Relaxed structures from a DFT study of the reaction O-H* + O-Pd(hfac)* → (O)2Pd* + Hhfac (later ligand exchange; following O-H* + Pd(hfac)2 → O-Pd(hfac)* + Hhfac; the grafted Pd is bonded to one O and one OH of the surface) on amorphous SiO2 with 4.1 OH per nm²

They can include metastable forms, forms that only their symmetry keeps from distorting, and reference structures, such as a clean host or a free molecule. Many lattices were held, and may come from another functional. Learned potentials proposed many of the starting structures, and made any amorphous part.

A free molecule (10 C, 12 F, 2 H, 4 O and 1 Pd atoms), relaxed in r2SCAN+rVV10:
29
pbc="F F F"
Pd -0.003 -0.01 -0.013
F -3.794 1.464 2.255
C -3.979 1.058 0.992
F -4.883 1.868 0.426
F -4.489 -0.178 1.02
C -2.64 1.061 0.24
O -1.824 0.232 0.731
C -2.47 1.932 -0.833
C -1.291 2.012 -1.569
C -1.209 3.008 -2.735
F -0.185 3.849 -2.55
F -1.01 2.352 -3.885
F -2.326 3.737 -2.863
O -0.219 1.359 -1.43
H -3.292 2.575 -1.107
F 4.479 0.164 -1.051
C 3.979 -1.075 -1
F 4.889 -1.866 -0.415
F 3.801 -1.507 -2.255
C 2.638 -1.075 -0.251
O 1.817 -0.259 -0.756
C 2.472 -1.93 0.835
C 1.289 -2.013 1.564
C 1.21 -2.985 2.751
F 2.328 -3.71 2.891
F 0.187 -3.83 2.589
F 1.014 -2.302 3.886
O 0.21 -1.374 1.408
H 3.299 -2.561 1.123

A slab (5 C, 6 F, 12 H, 62 O, 1 Pd and 29 Si atoms), relaxed in r2SCAN+rVV10 with the first 34 atoms held:
115
Lattice="12.0481 0 0 -0.1842 12.0409 0 0 0 27.5" pbc="T T F"
H 6.495 8.504 6
H 1.397 2.37 6.221
H 5.891 4.253 6.189
H 11.44 11.547 6.235
O 0.269 11.591 6.618
O 0.771 2.226 6.933
O 8.161 3.645 7.092
H 10.633 4.226 7.212
Si 6.606 3.958 7.436
Si 6.571 8.685 7.449
Si 0.771 0.764 7.654
O 7.192 10.182 7.743
H 2.94 4.14 7.884
Si 9.444 3.98 8.027
O 5.941 2.668 8.148
O 7.549 7.546 8.092
O 5.076 8.57 8.086
O 2.237 0.405 8.21
O 6.488 5.182 8.481
O 9.145 0.083 8.704
O 11.695 0.874 8.784
O 9.067 5.368 8.81
O 3.884 10.753 8.875
O 9.703 2.679 8.951
Si 7.654 6.183 8.968
Si 7.948 10.878 9
Si 3.326 0.06 9.347
Si 10.2 1.178 9.301
Si 4.285 9.267 9.312
O 8.806 9.659 9.647
O 2.968 8.441 9.835
O 6.863 11.426 10.101
O 5.329 9.28 10.562
O 2.308 11.819 10.685
Si 3.02 4.298 9.329
O 3.027 5.895 9.45
O 4.471 1.164 9.659
Si 5.365 2.514 9.665
O 4.386 3.747 9.992
O 1.81 3.605 10.159
O 7.337 6.4 10.549
Si 2.857 7.018 10.567
O 6.544 2.626 10.782
O 10.364 1.095 10.902
Si 9.19 9.478 11.22
O 1.412 6.774 11.269
O 10.677 9.998 11.509
O 11.739 3.282 11.559
O 4.132 7.031 11.582
Si 1.307 3.311 11.673
O 9.004 7.961 11.72
Si 7.106 11.5 11.707
O 9.058 3.191 11.751
Si 10.461 2.365 11.912
Si 4.959 8.406 11.912
O 7.982 0.869 12.018
Si 7.624 2.441 11.979
Si 7.658 7.086 11.972
Si 2.009 0.279 12.141
O 8.164 10.359 12.105
O 1.954 1.913 12.212
O 0.334 11.779 12.372
O 6.406 7.999 12.479
O 1.706 4.567 12.66
Si 1.185 6.117 12.738
O 5.853 11.37 12.724
Si 11.427 10.571 12.82
O 3.98 9.262 12.863
O 7.934 6.099 13.231
O 11.715 6.133 13.327
O 2.76 11.621 13.265
O 10.715 1.839 13.412
O 0.214 9.304 13.38
O 7.136 2.795 13.475
O 1.971 7.166 13.713
O 10.378 11.233 13.888
Si 3.368 10.282 13.963
Si 1.167 8.441 14.377
Si 5.921 11.376 14.379
Si 10.294 0.698 14.478
H 8.03 10.728 14.743
O 8.726 0.933 14.786
Si 7.402 1.915 14.848
Si 11.219 6.54 14.843
Si 8.196 6.645 14.755
O 9.733 7.137 14.815
O 6.189 0.839 14.922
O 2.282 9.49 14.879
O 7.131 10.408 14.893
O 4.563 10.726 14.937
H 7.149 8.679 15.063
F 2.45 2.197 15.164
O 7.167 7.727 15.284
O 0.16 7.708 15.423
O 11.198 0.801 15.814
H 11.886 4.589 15.779
H 8.644 4.653 15.824
O 11.156 5.216 15.784
O 8.03 5.409 15.853
O 7.524 2.882 16.097
Pd 6.279 4.407 16.282
C 2.434 2.676 16.412
O 4.682 3.257 16.433
H 10.947 1.431 16.494
F 1.19 3.183 16.631
C 3.522 3.746 16.582
O 5.303 6.07 16.702
C 3.145 5.055 16.856
C 4.071 6.097 16.95
F 4.258 8.459 16.897
H 2.104 5.279 17.039
F 2.607 1.666 17.259
F 2.288 7.644 17.294
C 3.604 7.46 17.479
F 3.84 7.514 18.803

A slab (5 C, 6 F, 12 H, 62 O, 1 Pd and 29 Si atoms), relaxed in r2SCAN+rVV10 with the first 34 atoms held:
115
Lattice="12.0481 0 0 -0.1842 12.0409 0 0 0 27.5" pbc="T T F"
H 6.495 8.504 6
H 1.397 2.37 6.221
H 5.891 4.253 6.189
H 11.44 11.547 6.235
O 0.269 11.591 6.618
O 0.771 2.226 6.933
O 8.161 3.645 7.092
H 10.633 4.226 7.212
Si 6.606 3.958 7.436
Si 6.571 8.685 7.449
Si 0.771 0.764 7.654
O 7.192 10.182 7.743
H 2.94 4.14 7.884
Si 9.444 3.98 8.027
O 5.941 2.668 8.148
O 7.549 7.546 8.092
O 5.076 8.57 8.086
O 2.237 0.405 8.21
O 6.488 5.182 8.481
O 9.145 0.083 8.704
O 11.695 0.874 8.784
O 9.067 5.368 8.81
O 3.884 10.753 8.875
O 9.703 2.679 8.951
Si 7.654 6.183 8.968
Si 7.948 10.878 9
Si 3.326 0.06 9.347
Si 10.2 1.178 9.301
Si 4.285 9.267 9.312
O 8.806 9.659 9.647
O 2.968 8.441 9.835
O 6.863 11.426 10.101
O 5.329 9.28 10.562
O 2.308 11.819 10.685
Si 3.017 4.301 9.331
O 3.005 5.896 9.472
O 4.47 1.166 9.661
Si 5.365 2.517 9.667
O 4.387 3.753 9.988
O 1.81 3.6 10.157
O 7.337 6.408 10.546
Si 2.848 7.026 10.586
O 6.537 2.629 10.795
O 10.369 1.099 10.9
Si 9.197 9.479 11.216
O 1.412 6.796 11.311
O 10.686 10.003 11.481
O 11.742 3.293 11.555
O 4.131 7.038 11.593
O 9.06 3.195 11.744
Si 1.31 3.32 11.675
O 9.01 7.963 11.724
Si 7.116 11.5 11.705
Si 10.466 2.372 11.905
Si 4.962 8.411 11.916
O 7.995 0.868 12.004
Si 7.632 2.438 11.979
Si 7.661 7.09 11.97
Si 2.016 0.293 12.138
O 8.175 10.36 12.104
O 1.964 1.925 12.215
O 0.335 11.805 12.359
O 6.411 8.003 12.482
O 1.712 4.573 12.66
O 5.871 11.37 12.733
Si 1.187 6.117 12.775
Si 11.451 10.572 12.785
O 3.986 9.272 12.867
O 7.933 6.086 13.216
O 0.283 9.314 13.291
O 2.772 11.638 13.26
O 10.723 1.84 13.4
O 11.716 6.123 13.37
O 7.171 2.766 13.492
O 1.965 7.163 13.764
O 10.399 11.199 13.869
Si 3.378 10.302 13.961
Si 1.176 8.479 14.362
Si 5.947 11.355 14.388
Si 10.351 0.673 14.456
H 8.043 10.65 14.707
O 8.78 0.882 14.779
Si 8.189 6.597 14.75
O 9.719 7.105 14.829
Si 7.468 1.87 14.852
Si 11.238 6.589 14.868
O 2.284 9.524 14.879
O 7.14 10.357 14.886
O 4.574 10.734 14.94
O 6.245 0.809 14.95
H 7.132 8.61 15.093
F 2.518 1.961 15.236
O 7.152 7.658 15.312
O 0.102 7.837 15.398
H 8.536 4.495 15.688
O 11.307 0.77 15.752
O 8.041 5.332 15.817
O 11.402 5.284 15.829
H 11.53 1.633 16.11
O 7.617 2.851 16.092
Pd 6.303 4.318 16.303
C 2.548 2.417 16.496
O 4.766 3.104 16.514
C 3.583 3.545 16.616
O 5.267 5.943 16.699
F 1.3 2.84 16.801
C 3.142 4.849 16.805
H 11.276 5.42 16.773
F 4.159 8.292 16.833
H 2.084 5.032 16.917
C 4.025 5.928 16.898
F 2.189 7.433 17.124
F 2.843 1.401 17.304
C 3.499 7.282 17.385
F 3.654 7.352 18.72

A slab (5 C, 6 F, 12 H, 62 O, 1 Pd and 29 Si atoms), relaxed in r2SCAN+rVV10 with the first 34 atoms held:
115
Lattice="12.0481 0 0 -0.1842 12.0409 0 0 0 27.5" pbc="T T F"
H 6.495 8.504 6
H 1.397 2.37 6.221
H 5.891 4.253 6.189
H 11.44 11.547 6.236
O 0.269 11.59 6.618
O 0.771 2.226 6.933
O 8.161 3.645 7.092
H 10.634 4.226 7.212
Si 6.606 3.958 7.436
Si 6.571 8.685 7.449
Si 0.771 0.764 7.654
O 7.192 10.182 7.744
H 2.94 4.14 7.884
Si 9.444 3.98 8.027
O 5.941 2.668 8.148
O 7.549 7.546 8.092
O 5.076 8.57 8.086
O 2.237 0.405 8.21
O 6.488 5.182 8.481
O 9.145 0.083 8.704
O 11.695 0.874 8.784
O 9.067 5.368 8.81
O 3.884 10.753 8.875
O 9.703 2.679 8.951
Si 7.654 6.183 8.968
Si 7.948 10.878 9
Si 3.326 0.06 9.346
Si 10.2 1.178 9.301
Si 4.285 9.267 9.312
O 8.806 9.659 9.647
O 2.968 8.441 9.835
O 6.863 11.426 10.101
O 5.329 9.28 10.562
O 2.308 11.819 10.685
Si 3.022 4.299 9.326
O 3.062 5.897 9.427
O 4.475 1.157 9.658
Si 5.359 2.511 9.66
O 4.383 3.739 9.996
O 1.807 3.617 10.155
O 7.331 6.414 10.542
Si 2.866 7.01 10.55
O 6.54 2.605 10.778
O 10.33 1.09 10.906
O 1.41 6.768 11.209
Si 9.191 9.475 11.22
O 11.726 3.262 11.529
O 10.66 10.036 11.515
O 4.142 7.019 11.567
Si 1.293 3.329 11.67
O 9.001 7.962 11.725
Si 7.094 11.482 11.703
O 9.034 3.178 11.762
Si 10.448 2.365 11.911
Si 4.96 8.393 11.909
Si 7.605 2.431 11.979
Si 7.662 7.072 11.976
Si 2.002 0.295 12.137
O 7.942 0.853 12.08
O 8.159 10.351 12.111
O 1.959 1.931 12.212
O 0.311 11.833 12.381
O 6.405 7.981 12.501
O 1.654 4.598 12.639
Si 1.141 6.155 12.693
O 5.837 11.298 12.704
O 3.965 9.252 12.843
Si 11.396 10.626 12.828
O 7.954 6.029 13.179
O 11.663 6.273 13.213
O 2.744 11.618 13.267
O 10.694 1.857 13.415
O 0.199 9.382 13.392
O 7.083 2.793 13.472
O 1.943 7.214 13.646
Si 3.346 10.262 13.949
O 10.33 11.292 13.892
Si 1.136 8.456 14.353
H 7.975 10.329 14.395
Si 5.929 11.248 14.352
Si 10.269 0.757 14.514
Si 8.288 6.408 14.739
Si 7.31 1.875 14.802
Si 11.22 6.535 14.793
O 9.715 7.151 14.792
O 7.124 10.261 14.847
O 6.203 0.718 14.894
O 8.73 1.087 14.908
O 2.264 9.49 14.877
O 4.552 10.669 14.932
H 6.992 8.2 15.21
O 7.123 7.267 15.434
O 0.133 7.737 15.393
O 8.478 5.022 15.623
O 11.372 5.161 15.56
H 7.755 4.333 15.691
H -0.009 0.823 15.919
O 11.084 0.932 15.9
O 7.053 2.947 15.995
Pd 10.1 4.261 16.715
H 7.396 2.773 16.889
O 11.711 3.532 17.581
F 1.439 1.341 17.808
O 8.844 3.26 17.919
C 11.665 2.66 18.486
F 7.167 1.37 18.713
C 1.012 2.116 18.829
C 9.256 2.453 18.812
F 1.893 3.1 18.992
C 10.557 2.117 19.14
C 8.098 1.812 19.582
F 1.009 1.362 19.934
H 10.72 1.381 19.913
F 8.483 0.78 20.335
F 7.513 2.717 20.378

A slab (5 C, 6 F, 12 H, 62 O, 1 Pd and 29 Si atoms), relaxed in r2SCAN+rVV10 with the first 34 atoms held:
115
Lattice="12.0481 0 0 -0.1842 12.0409 0 0 0 27.5" pbc="T T F"
H 6.495 8.504 6
H 1.397 2.37 6.221
H 5.891 4.253 6.189
H 11.44 11.547 6.235
O 0.269 11.591 6.618
O 0.771 2.226 6.933
O 8.161 3.645 7.092
H 10.633 4.226 7.212
Si 6.606 3.958 7.436
Si 6.571 8.685 7.449
Si 0.771 0.764 7.654
O 7.192 10.182 7.743
H 2.94 4.14 7.884
Si 9.444 3.98 8.027
O 5.941 2.668 8.148
O 7.549 7.546 8.092
O 5.076 8.57 8.086
O 2.237 0.405 8.21
O 6.488 5.182 8.481
O 9.145 0.083 8.704
O 11.695 0.874 8.784
O 9.067 5.368 8.81
O 3.884 10.753 8.875
O 9.703 2.679 8.951
Si 7.654 6.183 8.968
Si 7.948 10.878 9
Si 3.326 0.06 9.347
Si 10.2 1.178 9.301
Si 4.285 9.267 9.312
O 8.806 9.659 9.647
O 2.968 8.441 9.835
O 6.863 11.426 10.101
O 5.329 9.28 10.562
O 2.308 11.819 10.685
Si 3.02 4.298 9.329
O 3.027 5.895 9.452
O 4.471 1.164 9.659
Si 5.365 2.514 9.665
O 4.386 3.747 9.992
O 1.81 3.606 10.16
O 7.338 6.401 10.548
Si 2.857 7.018 10.568
O 6.544 2.625 10.784
O 10.364 1.095 10.902
Si 9.191 9.478 11.22
O 1.412 6.775 11.27
O 10.678 10 11.507
O 11.739 3.282 11.559
O 4.133 7.031 11.583
Si 1.307 3.312 11.674
O 9.005 7.962 11.721
Si 7.107 11.5 11.706
O 9.057 3.19 11.752
Si 10.461 2.365 11.912
Si 4.959 8.406 11.913
O 7.982 0.869 12.02
Si 7.624 2.441 11.98
Si 7.659 7.086 11.972
Si 2.01 0.28 12.142
O 8.166 10.36 12.105
O 1.954 1.914 12.214
O 0.335 11.779 12.374
O 6.407 8 12.479
O 1.705 4.568 12.661
Si 1.184 6.118 12.739
O 5.854 11.367 12.723
Si 11.428 10.571 12.819
O 3.98 9.262 12.863
O 7.934 6.099 13.23
O 11.714 6.135 13.328
O 2.763 11.623 13.265
O 10.716 1.838 13.411
O 0.215 9.304 13.377
O 7.137 2.795 13.477
O 1.971 7.168 13.714
O 10.377 11.232 13.886
Si 3.369 10.283 13.963
Si 1.167 8.443 14.376
Si 5.924 11.373 14.378
Si 10.296 0.697 14.478
H 8.033 10.703 14.709
O 8.73 0.937 14.789
Si 7.403 1.914 14.85
Si 11.219 6.542 14.844
Si 8.195 6.642 14.756
O 9.731 7.136 14.818
O 6.192 0.836 14.921
O 2.28 9.494 14.877
O 7.134 10.402 14.888
O 4.566 10.725 14.937
H 7.143 8.672 15.069
F 2.453 2.185 15.187
O 7.163 7.72 15.288
O 0.159 7.712 15.423
O 11.206 0.8 15.81
H 8.639 4.643 15.817
H 11.891 4.594 15.783
O 11.16 5.219 15.786
O 8.03 5.403 15.851
O 7.521 2.881 16.099
Pd 6.277 4.406 16.288
C 2.434 2.677 16.429
H 10.953 1.423 16.495
O 4.68 3.26 16.451
F 1.188 3.182 16.641
C 3.519 3.749 16.592
O 5.303 6.068 16.716
C 3.142 5.06 16.858
F 4.245 8.459 16.854
H 2.1 5.286 17.033
C 4.07 6.101 16.955
F 2.61 1.676 17.287
F 2.285 7.645 17.305
C 3.606 7.47 17.47
F 3.868 7.554 18.786

A slab (5 C, 6 F, 12 H, 62 O, 1 Pd and 29 Si atoms), relaxed in r2SCAN+rVV10 with the first 34 atoms held:
115
Lattice="12.0481 0 0 -0.1842 12.0409 0 0 0 27.5" pbc="T T F"
H 6.495 8.504 6
H 1.397 2.37 6.221
H 5.891 4.253 6.189
H 11.44 11.547 6.236
O 0.269 11.59 6.618
O 0.771 2.226 6.933
O 8.161 3.645 7.092
H 10.634 4.226 7.212
Si 6.606 3.958 7.436
Si 6.571 8.685 7.449
Si 0.771 0.764 7.654
O 7.192 10.182 7.744
H 2.94 4.14 7.884
Si 9.444 3.98 8.027
O 5.941 2.668 8.148
O 7.549 7.546 8.092
O 5.076 8.57 8.086
O 2.237 0.405 8.21
O 6.488 5.182 8.481
O 9.145 0.083 8.704
O 11.695 0.874 8.784
O 9.067 5.368 8.81
O 3.884 10.753 8.875
O 9.703 2.679 8.951
Si 7.654 6.183 8.968
Si 7.948 10.878 9
Si 3.326 0.06 9.346
Si 10.2 1.178 9.301
Si 4.285 9.267 9.312
O 8.806 9.659 9.647
O 2.968 8.441 9.835
O 6.863 11.426 10.101
O 5.329 9.28 10.562
O 2.308 11.819 10.685
Si 3.013 4.301 9.33
O 3.022 5.898 9.467
O 4.473 1.161 9.659
Si 5.359 2.514 9.659
O 4.378 3.742 9.994
O 1.794 3.619 10.153
O 7.326 6.448 10.53
Si 2.857 7.024 10.58
O 6.553 2.619 10.756
O 10.371 1.116 10.902
Si 9.19 9.484 11.219
O 1.417 6.8 11.296
O 10.66 10.053 11.485
O 11.73 3.316 11.566
O 4.138 7.035 11.591
Si 1.3 3.337 11.675
O 9.018 7.97 11.742
Si 7.102 11.498 11.706
O 9.043 3.188 11.781
Si 10.463 2.382 11.922
Si 4.976 8.402 11.921
O 7.999 0.859 12
Si 7.613 2.425 11.963
Si 7.678 7.081 11.968
Si 2.019 0.306 12.137
O 8.145 10.34 12.112
O 1.957 1.938 12.2
O 0.346 11.808 12.391
O 6.411 7.951 12.527
O 1.718 4.59 12.655
O 5.866 11.374 12.741
Si 1.191 6.136 12.766
Si 11.415 10.609 12.803
O 3.999 9.27 12.864
O 7.99 5.959 13.086
O 2.807 11.667 13.243
O 0.202 9.323 13.316
O 10.753 1.835 13.403
O 7.029 2.739 13.433
O 11.73 6.157 13.37
O 1.964 7.203 13.742
Si 3.383 10.317 13.944
O 10.35 11.244 13.876
Si 1.152 8.503 14.346
H 7.96 10.342 14.369
Si 5.952 11.321 14.401
Si 10.279 0.724 14.466
Si 8.602 5.775 14.567
O 8.715 1.002 14.763
Si 7.345 1.894 14.816
O 2.247 9.575 14.834
O 9.241 4.338 14.873
Si 11.319 6.546 14.926
O 9.729 6.9 14.862
O 7.148 10.348 14.889
O 4.568 10.71 14.949
O 6.188 0.782 14.977
F 2.075 2.004 15.228
H 8.633 3.75 15.432
O 0.123 7.846 15.421
O 7.368 5.948 15.692
H 6.884 6.784 15.74
O 11.185 0.96 15.785
H 11.096 4.568 15.816
O 11.67 5.338 15.943
O 7.432 2.968 16.004
Pd 6.035 4.394 16.182
O 4.72 2.963 16.426
H 11.079 0.383 16.543
C 2.575 2.014 16.476
C 3.501 3.234 16.627
O 4.81 5.878 16.612
F 3.223 0.871 16.676
F 3.14 7.967 16.846
C 2.91 4.458 16.938
C 3.617 5.652 16.98
H 1.854 4.48 17.168
F 1.547 2.077 17.335
C 2.957 6.884 17.608
F 1.649 6.72 17.804
F 3.532 7.117 18.801

A slab (5 C, 6 F, 12 H, 62 O, 1 Pd and 29 Si atoms), relaxed in r2SCAN+rVV10 with the first 34 atoms held:
115
Lattice="12.0481 0 0 -0.1842 12.0409 0 0 0 27.5" pbc="T T F"
H 6.495 8.504 6
H 1.397 2.37 6.221
H 5.891 4.253 6.189
H 11.44 11.547 6.236
O 0.269 11.59 6.618
O 0.771 2.226 6.933
O 8.161 3.645 7.092
H 10.634 4.226 7.212
Si 6.606 3.958 7.436
Si 6.571 8.685 7.449
Si 0.771 0.764 7.654
O 7.192 10.182 7.744
H 2.94 4.14 7.884
Si 9.444 3.98 8.027
O 5.941 2.668 8.148
O 7.549 7.546 8.092
O 5.076 8.57 8.086
O 2.237 0.405 8.21
O 6.488 5.182 8.481
O 9.145 0.083 8.704
O 11.695 0.874 8.784
O 9.067 5.368 8.81
O 3.884 10.753 8.875
O 9.703 2.679 8.951
Si 7.654 6.183 8.968
Si 7.948 10.878 9
Si 3.326 0.06 9.346
Si 10.2 1.178 9.301
Si 4.285 9.267 9.312
O 8.806 9.659 9.647
O 2.968 8.441 9.835
O 6.863 11.426 10.101
O 5.329 9.28 10.562
O 2.308 11.819 10.685
Si 3.017 4.3 9.331
O 3.022 5.895 9.469
O 4.47 1.161 9.658
Si 5.361 2.511 9.657
O 4.382 3.742 9.994
O 1.802 3.61 10.155
O 7.324 6.45 10.526
Si 2.857 7.025 10.58
O 6.558 2.605 10.747
O 10.37 1.115 10.902
Si 9.176 9.475 11.222
O 1.414 6.808 11.29
O 10.641 10.059 11.491
O 11.739 3.307 11.567
O 4.135 7.035 11.594
Si 1.307 3.335 11.676
O 9.016 7.963 11.743
Si 7.095 11.5 11.706
O 9.046 3.184 11.765
Si 10.464 2.382 11.921
Si 4.99 8.394 11.921
O 8 0.854 12.015
Si 7.619 2.424 11.954
Si 7.689 7.049 11.979
Si 2.004 0.306 12.13
O 8.122 10.328 12.116
O 1.976 1.942 12.213
O 0.312 11.851 12.357
O 6.418 7.933 12.528
O 1.721 4.599 12.648
O 5.847 11.386 12.729
Si 1.174 6.14 12.754
Si 11.4 10.642 12.791
O 4.02 9.259 12.885
O 8.015 5.913 13.061
O 2.756 11.632 13.245
O 11.711 6.166 13.341
O 0.245 9.386 13.289
O 10.748 1.841 13.406
O 7.022 2.753 13.415
O 1.944 7.203 13.743
Si 3.375 10.304 13.947
O 10.338 11.266 13.873
Si 1.132 8.517 14.327
H 7.862 10.218 14.27
Si 5.935 11.348 14.388
Si 10.263 0.742 14.474
Si 8.555 5.749 14.597
O 8.713 1.062 14.804
Si 7.327 1.932 14.813
O 9.327 4.319 14.787
O 9.698 6.894 14.844
Si 11.275 6.566 14.89
O 2.269 9.53 14.86
O 7.136 10.389 14.882
O 4.546 10.748 14.949
O 6.176 0.808 14.963
F 1.321 3.008 15.093
H 8.802 3.77 15.416
O 0.065 7.887 15.371
O 7.382 5.916 15.683
O 11.189 0.954 15.789
F 2.63 1.454 15.85
Pd 6.04 4.508 15.83
H 11.163 4.594 15.796
O 11.703 5.389 15.925
O 4.842 6.164 15.878
O 7.328 3.013 15.999
O 4.444 3.287 15.956
H 5.412 6.954 16.001
C 2.16 2.67 16.078
C 3.296 3.71 16.171
H 11.041 0.387 16.549
C 3.675 6.135 16.537
C 2.897 5.032 16.582
F 4.073 8.429 16.83
H 1.892 5.146 16.979
F 1.471 2.663 17.233
C 3.362 7.401 17.316
F 2.072 7.698 17.299
F 3.738 7.22 18.594

A slab (10 H, 60 O, 1 Pd and 29 Si atoms), relaxed in r2SCAN+rVV10 with the first 34 atoms held:
100
Lattice="12.0481 0 0 -0.1842 12.0409 0 0 0 27.5" pbc="T T F"
H 6.495 8.504 6
H 1.397 2.37 6.221
H 5.891 4.253 6.189
H 11.44 11.547 6.235
O 0.269 11.591 6.618
O 0.771 2.226 6.933
O 8.161 3.645 7.092
H 10.633 4.226 7.212
Si 6.606 3.958 7.436
Si 6.571 8.685 7.449
Si 0.771 0.764 7.654
O 7.192 10.182 7.743
H 2.94 4.14 7.884
Si 9.444 3.98 8.027
O 5.941 2.668 8.148
O 7.549 7.546 8.092
O 5.076 8.57 8.086
O 2.237 0.405 8.21
O 6.488 5.182 8.481
O 9.145 0.083 8.704
O 11.695 0.874 8.784
O 9.067 5.368 8.81
O 3.884 10.753 8.875
O 9.703 2.679 8.951
Si 7.654 6.183 8.968
Si 7.948 10.878 9
Si 3.326 0.06 9.347
Si 10.2 1.178 9.301
Si 4.285 9.267 9.312
O 8.806 9.659 9.647
O 2.968 8.441 9.835
O 6.863 11.426 10.101
O 5.329 9.28 10.562
O 2.308 11.819 10.685
Si 3.006 4.289 9.331
O 2.996 5.887 9.46
O 4.473 1.163 9.659
Si 5.365 2.516 9.673
O 4.379 3.747 9.99
O 1.796 3.583 10.152
O 7.291 6.458 10.518
Si 2.848 7.018 10.572
O 6.522 2.621 10.824
O 10.335 1.094 10.905
Si 9.212 9.486 11.211
O 1.413 6.795 11.294
O 10.697 10.003 11.493
O 11.723 3.268 11.57
O 4.144 7.019 11.567
Si 1.295 3.307 11.674
O 9.002 7.971 11.712
Si 7.1 11.476 11.706
O 9.026 3.168 11.8
Si 10.442 2.353 11.932
Si 7.648 7.113 11.937
Si 4.951 8.402 11.908
Si 7.59 2.427 12.04
Si 2.018 0.282 12.146
O 7.932 0.851 12.078
O 8.192 10.364 12.101
O 1.958 1.915 12.22
O 0.342 11.787 12.389
O 6.39 7.981 12.528
O 1.711 4.571 12.638
O 5.855 11.243 12.707
Si 1.192 6.118 12.76
O 3.936 9.238 12.837
Si 11.426 10.579 12.819
O 7.946 6.006 13.069
O 2.785 11.627 13.267
O 10.71 1.809 13.417
O 11.735 6.134 13.369
O 0.225 9.312 13.36
O 7.099 2.757 13.551
O 1.977 7.175 13.732
O 10.348 11.22 13.872
Si 3.368 10.272 13.954
Si 1.169 8.459 14.371
Si 5.974 11.205 14.362
Si 10.294 0.682 14.5
H 8.03 10.307 14.471
Si 8.454 6.112 14.594
O 9.727 7.089 14.723
O 6.226 0.671 14.887
O 8.76 1.006 14.886
Si 7.346 1.831 14.903
Si 11.261 6.561 14.892
O 2.276 9.508 14.884
O 7.152 10.214 14.858
O 4.59 10.616 14.932
O 8.758 4.679 15.27
H 6.519 7.215 15.258
O 0.156 7.774 15.438
O 7.21 6.633 15.598
O 11.26 0.727 15.794
O 11.353 5.323 15.919
H 10.534 4.799 15.96
Pd 6.981 4.548 16.093
O 7.107 2.661 16.259
H 11.172 1.457 16.41

A slab (10 H, 60 O, 1 Pd and 29 Si atoms), relaxed in r2SCAN+rVV10 with the first 34 atoms held:
100
Lattice="12.0481 0 0 -0.1842 12.0409 0 0 0 27.5" pbc="T T F"
H 6.495 8.504 6
H 1.397 2.37 6.221
H 5.891 4.253 6.189
H 11.44 11.547 6.235
O 0.269 11.591 6.618
O 0.771 2.226 6.933
O 8.161 3.645 7.092
H 10.633 4.226 7.212
Si 6.606 3.958 7.436
Si 6.571 8.685 7.449
Si 0.771 0.764 7.654
O 7.192 10.182 7.743
H 2.94 4.14 7.884
Si 9.444 3.98 8.027
O 5.941 2.668 8.148
O 7.549 7.546 8.092
O 5.076 8.57 8.086
O 2.237 0.405 8.21
O 6.488 5.182 8.481
O 9.145 0.083 8.704
O 11.695 0.874 8.784
O 9.067 5.368 8.81
O 3.884 10.753 8.875
O 9.703 2.679 8.951
Si 7.654 6.183 8.968
Si 7.948 10.878 9
Si 3.326 0.06 9.347
Si 10.2 1.178 9.301
Si 4.285 9.267 9.312
O 8.806 9.659 9.647
O 2.968 8.441 9.835
O 6.863 11.426 10.101
O 5.329 9.28 10.562
O 2.308 11.819 10.685
Si 3.006 4.292 9.332
O 2.993 5.889 9.465
O 4.473 1.164 9.66
Si 5.365 2.517 9.673
O 4.38 3.749 9.989
O 1.798 3.586 10.156
O 7.292 6.459 10.514
Si 2.849 7.021 10.577
O 6.52 2.622 10.827
O 10.334 1.093 10.904
Si 9.216 9.485 11.209
O 1.412 6.798 11.301
O 10.702 10.005 11.488
O 11.722 3.267 11.566
O 4.144 7.021 11.57
Si 1.293 3.308 11.676
O 9.009 7.97 11.711
Si 7.104 11.476 11.706
O 9.026 3.167 11.804
Si 10.441 2.352 11.931
Si 7.651 7.114 11.932
Si 4.958 8.401 11.911
Si 7.589 2.428 12.042
Si 2.023 0.283 12.148
O 7.933 0.851 12.076
O 8.2 10.366 12.102
O 1.959 1.917 12.222
O 0.347 11.789 12.39
O 6.403 7.989 12.512
O 1.698 4.572 12.645
O 5.865 11.241 12.715
Si 1.185 6.121 12.765
O 3.942 9.242 12.837
Si 11.432 10.579 12.814
O 7.962 5.99 13.045
O 2.791 11.629 13.269
O 10.717 1.807 13.415
O 11.724 6.145 13.373
O 0.231 9.313 13.354
O 7.099 2.752 13.555
O 1.969 7.174 13.741
O 10.353 11.215 13.871
Si 3.377 10.272 13.955
Si 1.171 8.465 14.373
H 8.023 10.29 14.41
Si 5.983 11.204 14.369
Si 10.302 0.678 14.495
Si 8.459 6.091 14.568
O 9.711 7.094 14.74
O 6.235 0.669 14.901
O 8.768 1.003 14.881
Si 7.357 1.828 14.905
Si 11.255 6.577 14.896
O 2.279 9.513 14.885
O 7.176 10.228 14.868
O 4.597 10.618 14.937
O 8.78 4.645 15.214
O 0.145 7.794 15.44
O 7.166 6.6 15.518
O 11.27 0.723 15.788
H 10.547 4.794 15.933
O 11.35 5.345 15.932
Pd 7.054 4.547 16.144
H 7.239 7.394 16.06
O 7.136 2.655 16.27
H 11.213 1.479 16.377
